Computed values

[DFT-PBEsol] Rh2Si (space group Pnma), Co2Si-type structure, axes b < a < c, in tension along [010], other stresses relaxed: true tensile stress (at 1% tensile strain) = 2.36 GPa, true tensile stress (at 2.5% tensile strain) = 5.80 GPa, true tensile stress (at 5% tensile strain) = 10.9 GPa, true tensile stress (at 7.5% tensile strain) = 14.9 GPa, true tensile stress (at 10% tensile strain) = 17.8 GPa
[DFT-r2SCAN] IrO2 (space group P42/mnm, No. 136), vacancy-mediated Y diffusion, on Ir's site, paired with a vacancy of Ir (remark: not checked against measurements; a structure wasn't relaxed in its final electronic state): solute-vacancy binding energy (positive if they attract) = 0.38 eV
[HISS] ordered Hf0.5Zr0.5O2 (space group Pc, No. 7), La_Hf center, net spin 1 μB at charge 0 and 0 μB at charge -1 (remark: the same atoms are lower as another defect; such values missed their lab check): relaxation energy (charge 0, from the geometry of charge -1) = 1.28 eV, Huang Rhys factor (charge 0, from the geometry of charge -1) = 39, effective phonon energy (charge 0, along the 0/-1 configuration coordinate) = 28 meV, relaxation energy (charge -1, from the geometry of charge 0) = 1.48 eV, Huang Rhys factor (charge -1, from the geometry of charge 0) = 44, effective phonon energy (charge -1, along the 0/-1 configuration coordinate) = 30 meV
[DFT-HSE06] ferroelectric LiNbO3 (space group R3c, No. 161), Ag_Li center, with the pure elements as reservoirs (remark: not checked against measurements): formation energy with Fermi level in mid gap = 4.18 eV, most stable charge with Fermi level in mid gap = 0.00 e, formation energy with Fermi level at valence band top (charge +4) = -1.22 eV, formation energy with Fermi level at valence band top (charge +3) = -0.23 eV, formation energy with Fermi level at valence band top (charge +2) = 0.85 eV, formation energy with Fermi level at valence band top (charge +1) = 2.42 eV
[HSE06 on r2SCAN geometries] amorphous oxide of Ga and Zn in the atomic ratio 5:1, Ga atom (bonded to 4 O at 1.75 to 1.91 Å), defect-free, quenched sample 5 (remark: such values missed their lab check; a learned potential made the glass): quadrupole coupling C_Q of ⁷¹Ga = -25.6 MHz
[DD-r2SCAN] MgO (space group Fm-3m, No. 225), Re_Mg center, net spin 1 μB at charge 0 and 0 μB at charge -1 (remark: such values missed their lab check): relaxation energy (charge 0, from the geometry of charge -1) = 1.22 eV, Huang Rhys factor (charge 0, from the geometry of charge -1) = 16, effective phonon energy (charge 0, along the 0/-1 configuration coordinate) = 74 meV, relaxation energy (charge -1, from the geometry of charge 0) = 1.26 eV, Huang Rhys factor (charge -1, from the geometry of charge 0) = 16, effective phonon energy (charge -1, along the 0/-1 configuration coordinate) = 73 meV
[HISS] F_O in a-InGaZnO4, at an O site originally bonded to In at 2.06 Å, Zn at 2.16 Å, In at 2.21 Å, In at 2.24 Å (remark: a learned potential made the glass; not checked against measurements; one site in one model): Fermi level, counted upwards from the conduction band minimum, at which the ion takes two electrons and parts into a neutral O vacancy and a distant ion (charge +1) = -0.09 eV
[optB86b-vdW on r2SCAN geometries] V2AlC (space group P63/mmc, No. 194), vacancy-mediated Be diffusion, on Al's site, paired with a vacancy of Al (remark: the same calculation in r2SCAN missed its lab check): activation energy of diffusion at a fixed vacancy concentration = 0.86 eV
[optB86b-vdW on r2SCAN geometries] Ni3Si (space group Pm-3m), Ag on Ni's site (remark: not checked against measurements): solution energy (against bulk Ag and bulk Ni) = 1.76 eV
[r2SCAN+rVV10 with HSE06 band edges] ordered Mg0.75Cd0.25Te (space group P-43m, No. 215), Si_Mg center, an ordered alloy (remark: a charge may not be stable; a further charge may be stable): lowest stable charge = -1 e
[r2SCAN+rVV10] HBr/TiO2-terminated tetragonal SrTiO3(001) (clean), coverage 0.83 per nm², intact (remark: the real surface's reconstruction is left out; at best metastable, as a reacted form is lower in r2SCAN+rVV10): shortest bond from adsorbate Br to surface Ti = 2.88 Å, largest change in Br-H bond length on adsorption = 0.006 Å
[optB88-vdW//rev-vdW-DF2] elementary step HCOOH* → COOH* + H* on CO-covered Mo(110) with 7.1 preadsorbed CO per nm², 1.12 nm² cell (remark: the same calculation in rev-vdW-DF2 missed its lab check on clean surfaces' barriers; the barrier may be too high, as the path starts above the reactants' lowest state; any barrier to entering the layer is left out): energy of the transition state relative to the gas-phase reactant = -1.14 eV
[r2SCAN on r2SCAN+rVV10 geometries] pristine iridium (111) substrate, Si atom (in C4H12N2Si; bonded to 2 N, and to 2 Ir of the surface) of reacted SiH2(NMe2)2 (split into C4H12N2Si (on Ir) and 2 × H (on Ir)), coverage 0.98 per nm² (remark: other products may be lower): Bader charge of Si (ground state) = 2.44 e, Bader charge of Si (with the core hole, counting its charge) = 1.45 e, adsorbate's gain of Bader electrons with the core hole (which overstates the charge transfer) = 1.71
[r2SCAN on r2SCAN+rVV10 geometries] hydroxyl-covered monoclinic ZrO2(-111) with a bridging OH density of 4.5 × 10¹⁴ cm⁻², intact adsorbed NEt3, coverage 0.75 per nm²: shift of the vacuum level by the adsorbate (relative to the adsorbate-free surface) = -0.47 eV
[rev-vdW-DF2] substitutional Ag impurity at a lattice site 4.4 Å beneath the (10-11) surface of Ru: height of Ag above the clean surface's top atoms = -4.34 Å, displacement of Ag from the lattice site = 0.03 Å, distance from Ag to the nearest Ru = 2.70 Å, Bader charge of Ag = -0.13 e, largest displacement of a host atom = 0.11 Å
[DFT-r2SCAN] amorphous In-Ga-Zn oxide (In:Ga:Zn = 2:1:2), Zn atom (bonded to 4 O; 3.35 Å from the defect) at an O vacancy holding two H (charge 0; as two H on metals; the missing O was bonded to 2 In and 1 Zn; nearest metals Zn at 2.0 Å, In at 2.1 Å, Zn at 2.9 Å, In at 3.1 Å and Zn at 3.4 Å) (remark: not checked against measurements; a learned potential made the glass; includes a lasting rearrangement of the glass; with the core hole its sign may differ): initial-state Zn 1s binding-energy shift (relative to its element's mean in the defect-free film) = 0.13 eV, initial-state Zn 1s binding-energy shift (relative to the same atom without the defect) = -0.03 eV
[DFT-r2SCAN] amorphous Ga-Zn oxide (Ga:Zn = 1:5), Zn atom (bonded to 4 O; 3.70 Å from the defect) at interstitial H (charge +1; as a hydroxyl; nearest metals Zn at 2.3 Å, Zn at 2.3 Å, Zn at 2.5 Å, Zn at 2.6 Å and Zn at 2.6 Å) (remark: not checked against measurements; a learned potential made the glass; without the cell's charged background, about 0.2 eV higher per unit of positive charge; with the core hole its sign may differ): initial-state Zn 1s binding-energy shift (relative to its element's mean in the defect-free film) = 0.53 eV, initial-state Zn 1s binding-energy shift (relative to the same atom without the defect) = -0.03 eV
[r2SCAN ΔSCF on r2SCAN+rVV10 geometries] clean c-TaN(100) with a distorted structure, Si atom (in ClSi; bonded to Cl, and to 2 N of the surface) of reacted SiCl2 (split into ClSi (on N and Ta) and Cl (on Ta)), coverage 0.65 per nm² (remark: not checked against measurements; the thin slab distorts; the surface is metastable, as it has a lower form; includes a rearrangement of the slab; the slab is probably too thin, so it may be 0.4 eV off; other products may be lower): core-level Si 2p3/2 binding-energy shift (relative to Si bonded to 2 Cl in gaseous SiCl2, after adding the adsorbate-free surface's work function) = -5.43 eV, initial-state part of the Si 2p3/2 shift (relative to Si bonded to 2 Cl in gaseous SiCl2, after adding the adsorbate-free surface's work function) = -2.06 eV, final-state (screening) part of the Si 2p3/2 shift (relative to Si bonded to 2 Cl in gaseous SiCl2, after adding the adsorbate-free surface's work function) = -3.37 eV
[PBEsol on r2SCAN geometries] MoC (space group P-6m2), W migration by the vacancy mechanism, on Mo's site, paired with a vacancy of Mo (remark: the same calculation in r2SCAN missed its lab check): activation energy of diffusion at a fixed vacancy concentration = 3.51 eV
[r2SCAN with half a core hole] amorphous In-Ga-Zn-O (In:Ga:Zn = 1:3:2), O atom (neighbours Ga at 1.94 Å (which has 4 O), Zn at 1.98 Å (4 O), Ga at 1.99 Å (6 O); 2.19 Å from the defect) at an O vacancy (charge 0; the missing O was bonded to 3 Ga; nearest metals Ga at 1.6 Å, Ga at 2.5 Å, Zn at 2.6 Å, Ga at 2.6 Å and Ga at 3.3 Å), 1 eV broadening, energy scale calibrated to ZnO's measured peak (remark: such values missed their lab check; a learned potential made the glass): onset of the O K-edge absorption (where the cross-section reaches 0.25 Mb) = 531.76 eV, centroid of the O K-edge absorption (over 528 to 548 eV) = 538.76 eV, peak energy of the O K-edge absorption (1st of 3 peaks) = 534.1 eV, peak energy of the O K-edge absorption (2nd of 3 peaks) = 536.4 eV, peak energy of the O K-edge absorption (3rd of 3 peaks) = 540.3 eV
[r2SCAN ΔSCF on HSE06 geometries] pseudomorphic Al0.25Ga0.75N on GaN(0001), Ga atom (bonded to 3 N at 1.95 to 2.00 Å; 1.9 Å from the defect's centre; 0.9 Å into the GaN from the interface at the Ga face (0001) of GaN) at an N vacancy (charge 0; spin moment 1 μB; 1.6 Å into the GaN from the interface at the Ga face (0001) of GaN) in a stack (remark: atoms' shifts narrowly missed their lab check; one small model of the interface; the alloy is an ordered stand-in; the mean of any spin-split line): core-level Ga 2p binding-energy shift (relative to the mean line inside the GaN without the defect) = -0.18 eV
[rev-vdW-DF2] bare Co(0001), ordered monolayer of the alkyne C8H6 (R-C≡CH → RCC* + ½ H2, R = phenyl), 3.81 molecules per nm², 2 per cell (remark: this kind of calculation missed its lab check; such tilts were far too large): mean tilt of the tails from the surface normal = 27 degrees
[DFT-r2SCAN] amorphous In-Ga-Zn-O (In:Ga:Zn = 2:1:1), Ga atom (bonded to 5 O; 3.08 Å from the defect) at an O vacancy holding one H (charge +1; as H on metal; the missing O was bonded to 3 In; nearest metals In at 1.9 Å, In at 2.1 Å, In at 2.3 Å, In at 3.1 Å and Ga at 3.3 Å) (remark: not checked against measurements; a learned potential made the glass; without the cell's charged background, about 0.2 eV higher per unit of positive charge; with the core hole its sign may differ): initial-state Ga 1s binding-energy shift (relative to its element's mean in the defect-free film) = 0.39 eV, initial-state Ga 1s binding-energy shift (relative to the same atom without the defect) = 0.20 eV
[ωB97X-D3(BJ)] transition state of the gas-phase oxygen transfer Rh(Me-amd)(CO)2 + N2O → RhO(Me-amd)(CO)2 + N2, singlet path; Me-amd: N,N'-dimethylacetamidinate: magnitude of the imaginary frequency = 720 cm-1, Rh-N distance (additional bond between the two reactants) = 3.83 Å, Rh-N Mayer bond order (additional bond between the two reactants) = 0.12, total Hirshfeld charge on the first reactant's atoms = 0.23 e
[PBEsol on HSE06 geometries] alpha-quartz SiO2 (space group P3221, No. 154), S_O-V_Si pair, charge -1, spin 1/2, about C1 symmetry, nucleus: S with 1 O at 1.63 Å and 1 Si at 2.26 Å, part of the defect and with the most spin (remark: this charge is never the stable one; the isotropic part lacks core polarization): isotropic ³³S hyperfine coupling a = 53.0 MHz, axial ³³S hyperfine coupling b (A∥ = a + 2b) = 60.4 MHz
[optB88-vdW//rev-vdW-DF2] surface step Al(N(CH3)2)2* + CuI* → Al(N(CH3)2)2I* + Cu* at θ-CuAl2 (101), Al/Cu termination (remark: the same calculation in rev-vdW-DF2 missed its lab check; the surface itself rearranges): activation barrier from the separately adsorbed reactants = 0.06 eV
[DFT-r2SCAN] NiSi2 (space group Fm-3m, No. 225), vacancy-mediated Ag diffusion, on Si's site, paired with a vacancy of Si (remark: not checked against measurements; an upper bound; activation energies built on it missed their lab check): migration barrier (in all three dimensions) = 1.32 eV, top of the highest hop in which the guest moves (above the lowest guest-vacancy pair) = 1.15 eV
[HSE06 on r2SCAN geometries] amorphous In-Ga-Zn-O (In:Ga:Zn = 1:4:1), O atom (bonded to 2 Ga and 2 Zn; 3.01 Å from the defect) at an O vacancy (charge +2; the missing O was bonded to 1 In, 1 Ga and 1 Zn; nearest metals Ga at 2.0 Å, Zn at 2.3 Å, In at 2.8 Å, Ga at 3.1 Å and Zn at 3.1 Å) (remark: such values missed their lab check; a learned potential made the glass; includes a lasting rearrangement of the glass): quadrupole coupling C_Q of ¹⁷O = 4.52 MHz
[DFT-r2SCAN] ZrSi2 (space group Cmcm), Bi migration by the vacancy mechanism, on Si's site, paired with a vacancy of Si, axes c < a < b, rich limits set by the pure elements or spontaneous vacancies, ignoring other compounds (remark: this method missed its lab check; diffusion in real samples may be far faster): activation energy of diffusion with equilibrium vacancies (Zr-rich) = 0.68 eV, activation energy of diffusion with equilibrium vacancies (Si-rich) = 1.47 eV
[DFT-r2SCAN] CdSe (space group P63mc, No. 186), wurtzite structure, in tension along [10-10], other stresses relaxed: strain energy (at 1% tensile strain) = 0.4 meV/atom, strain energy (at 2.5% tensile strain) = 2.4 meV/atom, strain energy (at 5% tensile strain) = 9.8 meV/atom, strain energy (at 7.5% tensile strain) = 22.0 meV/atom, strain energy (at 10% tensile strain) = 38.9 meV/atom, strain energy (at 12.5% tensile strain) = 60.2 meV/atom
[transition-state theory on rev-vdW-DF2//r2SCAN+rVV10] clean Al0.25Ga0.75N(0001) with N adatoms, reaction 2 N (adatoms) → N2(g) (desorption of a group V dimer) at two adatoms in neighbouring hollows (bare N and bare N), not counting the cost of moving one adatom there from the 2×2 pattern, 1.04 nm² cell (remark: not checked against measurements; a higher saddle may lie on the way; a spin crossing wasn't calculated; its electronic state is in doubt; one random arrangement of the alloy): log10 of the rate constant of crossing the barrier in s⁻¹ (700 °C) = 2.0, log10 of the rate constant of crossing the barrier in s⁻¹ (900 °C) = 4.0, log10 of the rate constant of crossing the barrier in s⁻¹ (1100 °C) = 5.4
[RPBE//rev-vdW-DF2] the reaction Hf(CH3O)* → Hf* + CH3O* on Si-terminated HfSi(210) (axes b < c < a) (remark: the saddle has no imaginary mode on a rigid slab): activation barrier from the adsorbed reactant = 1.36 eV